BaMgAsH (P3m1, #156) was studied in r²SCAN (remark: doubtful: two programs disagree under PBEsol), where its refractive index difference n_e − n_o equals -0.091.
Within GGA-PBEsol, ordered Mg₀.₈Zn₀.₂S (I4̄m2, #119) is found to have a refractive index difference n_e − n_o of -0.026.
Within GGA-PBEsol, Ba₂MgCl₆ (P6̄2m, #189) (remark: doubtful: two programs disagree under PBEsol) is found to have a refractive index difference n_e − n_o of -0.035.
MgBe₃Se₄ (P6₃mc, #186) was studied in GGA-PBEsol, where its refractive index difference n_e − n_o equals 0.022.
NaBaAs (F4̄3m, #216) was studied in GGA-PBEsol, where its refractive index difference n_e − n_o equals 0.000.
ZnSnTeO₆ (P312, #149) was studied in r²SCAN (remark: doubtful: two programs disagree under PBEsol), where its refractive index difference n_e − n_o equals -0.152.
Within GGA-PBEsol, SrTiF₆ (R3̄m, #166) (remark: doubtful: two programs disagree under PBEsol) is found to have a refractive index difference n_e − n_o of 0.044.
Zn₂PBr (I4̄2d, #122) was studied in r²SCAN (remark: doubtful: two programs disagree under PBEsol), where its refractive index difference n_e − n_o equals 0.043.
Within GGA-PBEsol, Cs₃KAuCl₃ (P4/mmm, #123) (remark: doubtful: two programs disagree under PBEsol) is found to have a refractive index difference n_e − n_o of -0.062.
SrPbMo₂O₈ (I4̄, #82) was studied in GGA-PBEsol, where its refractive index difference n_e − n_o equals -0.048.
Within GGA-PBEsol, ordered Mg₀.₄Zn₀.₆Se (I4̄m2, #119) (remark: doubtful: two programs disagree under PBEsol) is found to have a refractive index difference n_e − n_o of -0.038.
LaGaF6 (R-3) was studied in r²SCAN, where its refractive index difference n_e − n_o equals 0.000.
Within GGA-PBEsol, CaTiN₂ (I4̄2d, #122) (on the lattice of CaSnN2) (remark: doubtful: two programs disagree under PBEsol) is found to have a refractive index difference n_e − n_o of -0.125.
Within GGA-PBEsol, BeCd3Te4 (P-43m) is found to have a refractive index difference n_e − n_o of 0.000.
Within GGA-PBEsol, Cu₃AuI₄ (P4̄3m, #215) is found to have a refractive index difference n_e − n_o of 0.000.
Within GGA-PBEsol, Hf₄Ir₄BiSb₃ (P4̄3m, #215) is found to have a refractive index difference n_e − n_o of 0.000.
Within GGA-PBEsol, K2MgZnF6 (Fm-3m) is found to have a refractive index difference n_e − n_o of 0.000.
Within GGA-PBEsol, CaSb2HfO6 (R3) (remark: doubtful) is found to have a refractive index difference n_e − n_o of -0.093.
NaAu₃TiS₄ (P4̄3m, #215) was studied in r²SCAN, where its refractive index difference n_e − n_o equals 0.000.
Within GGA-PBEsol, ordered Ge₀.₂Si₀.₈C (R3m, #160) is found to have a refractive index difference n_e − n_o of 0.010.
NaIO3 (R3m) was studied in GGA-PBEsol (remark: doubtful: two programs disagree under PBEsol), where its refractive index difference n_e − n_o equals -0.120.
Within EV93, ordered Hg₀.₂₅Zn₀.₇₅Te (P4̄3m, #215) is found to have a refractive index difference n_e − n_o of 0.000.
CaBiSbTiO₆ (R3, #146) was studied in r²SCAN (remark: doubtful: two programs disagree under PBEsol), where its refractive index difference n_e − n_o equals -0.131.
Within GGA-PBEsol, Li₇O₂I₃ (I4/mmm, #139) (remark: doubtful) is found to have a refractive index difference n_e − n_o of -0.008.